DFT results

Q: What does r2SCAN give for La2AuAl6Ge4 (lanthanum gold aluminum germanide) [R-3m]?
A: The Fermi-level density of states is 0.25 per eV per atom.

Q: What does r2SCAN give for intermetallic YScNiRh [F-43m]?
A: The real relative permittivity (n² − k²) at 633 nm is -2.2 and the imaginary permittivity ε″ at 633 nm is 9.8.

Q: What does r2SCAN give for intermetallic BaMg4In2 [P4_2/mnm]?
A: The optical reflectivity R at 450 nm is 69 %, the optical reflectivity R at 550 nm is 68 %, the optical reflectivity R at 633 nm is 67 % and the optical reflectivity R at 650 nm is 67 %.

Task: estimate the r2SCAN+U result for Li4CoMnO6 [C2].
Answer: E_f -1.94 eV/atom

Task: estimate the r2SCAN result for intermetallic VNiAl2 [P4/mmm].
Answer: optical reflectivity R at 450 nm 47 %, optical reflectivity R at 550 nm 50 %, optical reflectivity R at 633 nm 46 % and optical reflectivity R at 650 nm 47 %

Task: estimate the r2SCAN result for Cu3Se2 [R32].
Answer: bulk modulus 71.9 GPa

Q: What does r2SCAN with spin–orbit coupling give for Mg2Mn3O8 (magnesium manganese oxide) [R-3m]?
A: The magnetic anisotropy constant K is 0.12 MJ/m³, the magnetic anisotropy energy (MAE) is 0.034 meV per magnetic atom and the spin part of the magnetisation is 0.79 T.

Q: What does r2SCAN give for Ba2Pd6InSi (barium palladium indium silicide) [R-3m]?
A: The ρλ along the worst axis is 37.9 ×10⁻¹⁶ Ω m².

Task: estimate the r2SCAN result for CsKPdF6 [P3m1].
Answer: mn* parallel to the (001) plane 6.0 m_0

Q: What does r2SCAN give for Au5Zn2Ga2 [C2/m]?
A: The average volume per atom is 18.1 Å³/atom.

Task: estimate the r2SCAN result for A15 V3Al.
Answer: 3d-projected local density of states at the Fermi level per eV per vanadium atom 1.01 and 3p-projected local density of states at the Fermi level per eV per aluminum atom 0.26

Task: estimate the r2SCAN result for intermetallic BaCa4Ag5 [P4/mmm].
Answer: average volume per atom 26.6 Å³/atom